Calculated properties

Task: estimate the DFT (PBEsol) result for the band of the Si-O stretch of OH bonded to Si (mixed with the motion of the slab's own bonds; the higher in wavenumber of 2 such; 2 modes per cell) at the reacting site before the step O-HfCl3* + MeNH2 → O-HfCl2(NHMe)* + HCl (earlier: HfCl4 binds at O-H and loses Cl as HCl) on low-cristobalite SiO₂(101) (single-silanol coverage: 4.9 nm⁻²) (in-plane cell area of 1.6 nm²).
Answer: ⟨d⟩ of the stretching bonds 1.623 Å

Task: estimate the LAK ΔSCF on r²SCAN geometries result for an O atom (neighbours In at 2.15 Å (which has 5 O), In at 2.16 Å (6 O), In at 2.16 Å (6 O), In at 2.33 Å (6 O); 2.38 Å from the defect) at interstitial H (charge -1; as H on metal; nearest metals In at 1.7 Å, In at 2.2 Å, In at 2.6 Å, In at 2.8 Å and In at 2.9 Å) in In₂O₃ in the amorphous phase (remark: not checked against measurements; a learned potential made the glass; usually not the lowest form at this charge; without the cell's charged background, about 0.2 eV higher per unit of positive charge).
Answer: O 1s core-level binding energy shift relative to the O average in the defect-free film -0.34 eV

Task: estimate the PBEsol on HSE06 geometries result for a Ni_La center in hexagonal lanthanum oxide (+1 charge state, spin-2, near-Cs symmetry) (remark: a lower, rearranged state exists).
Answer: net unpaired spin on all lanthanum atoms combined 0.04 electrons, net unpaired spin on all nickel atoms combined 1.87 electrons and net unpaired spin on all oxygen atoms combined 2.08 electrons

Task: estimate the HSE06 on r²SCAN geometries result for the recoil ejection of F from the surface of F-modified Ge(100) (1.6 F atoms/nm² added to the clean p(2×2) buckled-dimer surface) (outermost F coordinated to 1 Ge of the surface, kicked straight out along the normal, lateral cell area 1.28 nm², 0 K) (remark: the same calculation in r2SCAN missed its lab check on differences between elements' cohesive energies).
Answer: energy required to fully detach neutral F without re-optimisation of any atomic positions 4.66 eV

Q: What does r²SCAN+rVV10 give for a c-ZrO₂ (111) slab in vacuum (Fm-3m, 5 cation layers) (in-plane lattice strained +3% biaxially, without adsorbates, symmetry held) (remark: not checked against measurements; keeps its phase only while its symmetry is held)?
A: The interlayer spacing between cation layers 1 and 2 (numbered from the surface, averaged over both faces) is 2.784 Å and the interlayer spacing between cation layers 2 and 3 (numbered from the surface, averaged over both faces) is 2.844 Å.

Q: What does RPBE give for grain-boundary diffusion of S along the Σ11 (113)[11̄0] symmetric tilt boundary of fcc Ir (remark: the same calculation in r2SCAN missed its lab check)?
A: The Em of the substitutional S–Ir vacancy pair along [11̄0] is 1.69 eV, the Em of the substitutional S–Ir vacancy pair along [332̄] is 2.40 eV, the barrier to sulfur migration by an interstitial or interstitialcy mechanism along [11̄0] is 1.61 eV and the barrier to sulfur migration by an interstitial or interstitialcy mechanism along [332̄] is 1.90 eV.

Task: estimate the r²SCAN+rVV10 result for the ligand transfer F* + GaCl3 → Cl* + GaFCl2, which hands Cl to a top Mg atom (originally bonded to 5 F) on (110)-oriented MgF₂ surface (surface area of 1.58 nm² per cell) (remark: not checked against measurements; the ligand ends on another atom).
Answer: overall reaction energy, separated reactants to separated products 0.70 eV

Task: estimate the r²SCAN+rVV10 result for perovskite CaTiO₃ with 4 Ca replaced by Na and 4 Ti by Ta in a supercell of 8 formula units (one special quasirandom structure, stress-free, space group P1, pseudo-cubic axes ordered a ≤ b ≤ c) (remark: not checked against measurements; the perovskite cell's tilts and polarity may come from its cation order; the cell is polar, so this may be a frozen ferroelectric's response; includes local shifts around the defects).
Answer: P_ion (formal charges) 8.3 μC/cm2

Q: What does r²SCAN+rVV10 give for perovskite BaZrO₃ with 2 In substituting for Zr and 1 O vacancy per 8 formula units (most stable configuration found, fully relaxed cell, orthorhombic Pmm2) (remark: not checked against measurements; its symmetry isn't settled)?
A: The O contribution to the valence band maximum is 0.90, the In contribution to the valence band maximum is 0.08, the fractional contribution of indium to the conduction band edge is 0.40, the fractional contribution of oxygen to the conduction band edge is 0.38, the fractional contribution of zirconium to the conduction band edge is 0.14 and the fractional contribution of barium to the conduction band edge is 0.08.

Q: What does harmonic transition-state theory on r²SCAN+rVV10//rev-vdW-DF2 give for Cl loss from MoOCl₄* to give MoOCl₃* and Cl* on the Si-terminated (110) facet of Mo₃Si already carrying 5.2 I adatoms per nm² (in-plane cell area 1.35 nm²) (remark: the same calculation in rev-vdW-DF2 missed its lab check on clean surfaces' barriers; any barrier to entering the layer is left out; only an estimate, as no saddle converged; may be too fast, as any rise to the separated fragments isn't counted)?
A: The log10(sr) at 300 °C, with sr the reactive sticking coefficient without blocking by the layer is 0.0.

Q: What does DFT-LDA give for antipolar o-ZrO₂ (Pbca) with 6.25% Ga cation substitution compensated by 1.56% vacancies on the O sublattice (coherent with the (001) plane of the polar phase at -2% biaxial strain, in its own most stable orientation, one SQS supercell (Zr₃₀Ga₂O₆₃)) (remark: not checked against measurements)?
A: The energy difference from the polar Pca2_1 film, E − E_film(Pca2_1) is -26.3 meV per formula unit.

Task: estimate the r²SCAN+rVV10 result for layered hexagonal AlN alloyed with Mg and Zr (16.7% and 16.7% of the cation sublattice, respectively), flat layers imposed (+2% biaxial strain relative to the wurtzite phase's (0001) plane, one Al₃₂Mg₈Zr₈N₄₈ SQS cell) (remark: not checked against measurements).
Answer: relative energy with respect to the wurtzite film 139.2 meV per formula unit

Q: What does RPBE//r²SCAN+rVV10 give for the reaction CH3* + H* → CH4(g) (recombinative desorption) at the two atoms of one dimer (Ge-CH3 and Sn-H) on otherwise bare Ge(001)-(2×1) (A = 2.56 nm² per surface cell) (remark: r2SCAN+rVV10 missed its lab check on barriers; the surface rearranged as it relaxed)?
A: The Ea is 1.59 eV and the reverse barrier from the adsorbed products is 1.67 eV.

Task: estimate the DD-r²SCAN result for Hg on Ga's site in CuAu-I ordered InGaAs2 (P-4m2) (an ordered alloy, in its lowest form at each charge) (remark: not checked against measurements).
Answer: lowest principal value of the elastic dipole tensor for q = -1, EF = E_VBM (positive = expansive) 3.7 eV, middle eigenvalue of the elastic dipole tensor, charge state -1, EF at the valence band maximum (positive for lattice expansion) 3.7 eV and largest elastic dipole eigenvalue at charge -1, Fermi energy at the valence-band maximum (positive if the lattice expands) 5.4 eV

Q: What does harmonic transition-state theory on rev-vdW-DF2 give for the reaction Ru(C2H5)Cp(CO)2* → Ru(C2H5)Cp(CO)* + CO* on Ru(10-15) precovered with 11.8 H per nm² (in-plane cell area 1.69 nm²) (remark: this method missed its lab check on clean surfaces' barriers; the saddle has no imaginary mode on a rigid slab; may be too fast, as any rise to the separated fragments isn't counted)?
A: The log10 k_fwd (s⁻¹) at 200 °C is 10.5, the log10 k_fwd (s⁻¹) at 300 °C is 10.9, the log10 k_fwd (s⁻¹) at 400 °C is 11.1 and the log10(sr) at 300 °C, with sr the reactive sticking coefficient without blocking by the layer is 0.0.

Task: estimate the PBEsol on HSE06 geometries result for the (Si_Al + Mg_Al) complex in theta-alumina (charge -1, spin 1/2, on the Al site with 4 O at a mean 1.77 Å and the Al site with 6 O at a mean 1.93 Å, about C1 symmetry, nucleus: Al with 6 O at 1.82 to 2.05 Å, 3.31 Å from the atom with the most spin) (remark: this charge is never the stable one; the isotropic part lacks core polarization).
Answer: a_iso(²⁷Al) 88.4 MHz and axial part b of the aluminum-27 hyperfine interaction (A∥ = A_iso + 2b) 3.31 MHz

Task: estimate the RPBE on rescaled PBEsol geometries result for a kink in the close-packed type-B ledge, whose riser is a triangular microfacet, on the (111) surface of platinum (Fm3̄m) (derived from the unreconstructed high-index (9 11 5) face with one kink every 6.9 Å and 8.0 Å wide terraces) (remark: the same calculation in r2SCAN+rVV10 missed its lab check).
Answer: E_kink 262 meV, average distance between independent, thermally generated kinks as estimated at 25 °C 3700 nm, average distance between independent, thermally generated kinks as estimated at 200 °C 85 nm and average distance between independent, thermally generated kinks as estimated at 400 °C 13 nm

Task: estimate the DFT (r2SCAN) result for O interstitial in amorphous In-Ga-Zn-O (In:Ga:Zn = 5:1:3) (site hosting a peroxide anion at net defect charge 0, cation–O distances 1.97 Å (Zn) and 2.35 Å (In) for one atom, 2.11 and 2.16 Å (both In) for the other) (remark: a learned potential made the glass; not checked against measurements, and a related check on crystals missed; one site in one model).
Answer: trap level Et − Ev (0/−2) 0.37 eV

Task: estimate the PBEsol on HSE06 geometries result for an N vacancy with added O (charge +1; 1.6 Å into the GaN from the interface at the Ga face (0001) of GaN; nearest its centre are O at 0.0 Å, Ga at 2.0 Å and Ga at 2.0 Å) in a stack of pseudomorphic Al0.25Ga0.75N on GaN(0001) (remark: atoms' shifts narrowly missed their lab check; one small model of the interface; the alloy is an ordered stand-in).
Answer: mean defect-induced chemical shift of the gallium 2p binding energy (initial state, 4 atoms at 2.0 Å from the defect centre) 0.77 eV and mean defect-induced chemical shift of the nitrogen 1s binding energy (initial state, 12 atoms at 3.2 Å from the defect centre) 0.43 eV

Task: estimate the PBEsol on HSE06 geometries result for Re on Si's site in beta-Si3N4 (P63/m) (charge +1, spin 1, about Cs symmetry, nucleus: Si with 4 N at 1.71 to 1.74 Å, 3.01 Å from the atom with the most spin, mean of 2 alike) (remark: the isotropic part lacks core polarization).
Answer: Si-29 contact hyperfine constant -12.4 MHz and A_dip(²⁹Si) (A∥ = A_iso + 2A_dip) -1.28 MHz

Q: What does HSE06 ΔSCF give for an N atom (bonded to 1 Al at 1.81 Å and 3 Ga at 1.92 to 2.02 Å; 2.0 Å from the defect's centre; 1.5 Å into the Al0.25Ga0.75N from the interface at the metal face (0001) of Al0.25Ga0.75N) at a Ga dangling bond (backed by three N) (charge 0; spin moment 1 μB; 0.5 Å into the Al0.25Ga0.75N from the interface at the metal face (0001) of Al0.25Ga0.75N) in a stack of SiO₂ on polar Al₀.₂₅Ga₀.₇₅N surfaces (remark: atoms' shifts narrowly missed their lab check; one small model of the interface; the mean of any spin-split line)?
A: The EB(N 1s, with defect) − EB(N 1s, same atom without defect) is -0.16 eV.

Task: estimate the DFT (PBEsol) result for a 2-atom indium cluster on the bare (001) face of β-Mo₂N (minimum-energy surface-parallel geometry).
Answer: smallest In-In separation within the cluster 3.13 Å, shortest distance to a surface N atom 2.31 Å, net Bader charge of the cluster 0.09 e, net Hirshfeld spin moment of the cluster 0.0 μ_B and cluster–support adhesion energy, E_adh (gas-phase cluster fixed in the adsorbed geometry as reference, positive for binding) 4.79 eV

Q: What does transition-state theory on RPBE//r²SCAN+rVV10 give for the reaction Sb(CH3)3(g) → Sb(CH3)2* + CH3* (dissociative adsorption) at two atoms of one trimer (bare As and bare As) on clean GaAs(111)B-2×2 (1.66 nm² cell) (remark: r2SCAN+rVV10 missed its lab check on barriers; a lower path may exist)?
A: The log10(rate/s⁻¹) per free site from the gas at 1 Torr, 400 °C is -18.0, the log10(rate/s⁻¹) per free site from the gas at 1 Torr, 550 °C is -14.2 and the log10(rate/s⁻¹) per free site from the gas at 1 Torr, 700 °C is -11.6.

Task: estimate the rev-vdW-DF2 result for CH₃CHCHC(ads) → CH₂CHCHC(ads) + H(ads) on NiSi(010) (Ni/Si termination, b < a < c).
Answer: C–H distance in the transition state, breaking bond 1.54 Å, magnitude of the imaginary frequency at the transition state in the rigid-slab approximation 1037 cm-1, q_Bader(ads) at the TS -1.70 e and ZPE(TS) − ZPE(reactant state) -0.15 eV

Q: What does binary-encounter-Bethe (BEB) theory on G0W0 levels//ωB97X-D3(BJ) give for gaseous Ta(SH)2 (name: bis(sulfanyl)tantalum) (remark: not checked against measurements; a ground state's spin is unsure)?
A: The ionization rate constant Kiz for Maxwellian electrons at Te = 2 eV is 1.3e-15 m³/s, the ionization rate constant Kiz for Maxwellian electrons at Te = 3 eV is 7.4e-15 m³/s, the ionization rate constant Kiz for Maxwellian electrons at Te = 5 eV is 3.5e-14 m³/s and the ionization rate constant Kiz for Maxwellian electrons at Te = 10 eV is 1.4e-13 m³/s.

Q: What does DD-PBE0 on HSE06 geometries give for the (S_N + Ga_Al) complex in aluminum nitride (charge 0, spin 1/2, about Cs symmetry, nucleus: S with 3 Al at 2.21 to 2.25 Å and 1 Ga at 2.36 Å, part of the defect, 2.36 Å from the atom with the most spin)?
A: The e²Qq/h of ³³S is -0.29 MHz and the Voronoi spin population of the atom is -0.002 electrons.

Q: What does PBEsol ΔSCF on HSE06 geometries give for an O atom (bonded to 1 H at 1.00 Å, 1 Ga at 1.88 Å and 1 In at 2.12 Å; bonded to the added H; 2.5 Å into the amorphous InGa3Zn2O8 from the interface) at a Ga vacancy with added 2 H (charge -1; 2.9 Å into the amorphous InGa3Zn2O8 from the interface) in a stack of amorphous HfO₂ on an amorphous InGa₃Zn₂O₈ substrate (remark: atoms' shifts narrowly missed their lab check; one small model of the interface; includes a wider rearrangement of the stack)?
A: The O 1s core-electron binding energy shift (ΔCEBE), zeroed at the interior average of the amorphous InGa₃Zn₂O₈ film without the defect is 0.71 eV, the initial-state (IS) core-level shift ΔEIS of O 1s, with the mean binding energy inside the defect-free amorphous InGa₃Zn₂O₈ taken as zero is 0.15 eV and the O 1s final-state shift, referenced to the mean peak position in the interior of the pristine amorphous InGa₃Zn₂O₈ is 0.56 eV.

Q: What does ωB97X-D3(BJ) give for gaseous Ge(NH2)(dmamp)⁺ (doublet, cation of: amido(1-dimethylamino-2-methyl-2-propoxo)germanium)?
A: The zero point energy (ZPE) is 6.243 eV.

Task: estimate the ωB97M-V/SMD//B3LYP-D4 with no outer waters result for the aqueous conversion of [Hf(C4H5NO4)(OH)2(H2O)3] (dodecahedral, singlet, ligand bound by 1 amine N and 2 carboxyl O) to [Hf(C4H5NO4)(OH)2(H2O)2] (pentagonal bipyramidal, singlet, ligand bound by 1 amine N and 2 carboxyl O) (balanced by liquid water; ligand, in any protonation state: iminodiacetate) (remark: not checked against measurements).
Answer: standard Gibbs free energy change at 25 °C -19.5 kJ mol⁻¹

Q: What does r²SCAN + T-matrix and Boltzmann transport give for a F_O center in indium gallium zinc oxide (R3m) (BTE-RTA, 300 K, ordered crystal model, O site in a 1 Ga/3 Zn coordination shell, defect charge q = +1, N_def = 1×10^20 cm^-3, phonon-electron scattering omitted) (remark: this method missed its lab check on dopants that give free carriers; the defect's scattering is probably a little low; the real, disordered material conducts heat much less well)?
A: The phonon MFP Λ at κ_cum/κL = 50% is 190 nm.

Q: What does DD-r²SCAN give for the (Nᵢ + P_Si) complex in 4H-silicon carbide (most stable configuration of each charge state) (remark: not checked against measurements)?
A: The relaxation volume in charge state 0 is 8.1 Å3, the dE_f/dε for biaxial strain in the (001) plane, tension positive, q = 0 is -345 meV/%, the strain sensitivity of the defect formation energy under [100] uniaxial tensile stress, signed minimum over orientations (q = 0) is -224 meV/% and the dE_f/dε for uniaxial stress ∥ [100] (ε > 0 in tension, q = 0, max. over orientations) is 35 meV/%.

Q: What does DFT (r2SCAN) give for Pt migration by the vacancy mechanism in IrO2 (P42/mnm) (on Ir's site, paired with a vacancy of Ir) (remark: not checked against measurements; a structure wasn't relaxed in its final electronic state; activation energies built on it missed their lab check)?
A: The migration barrier in all three dimensions is 4.88 eV and the highest transition-state energy among the impurity hops, referenced to the ground-state impurity–vacancy complex is 4.09 eV.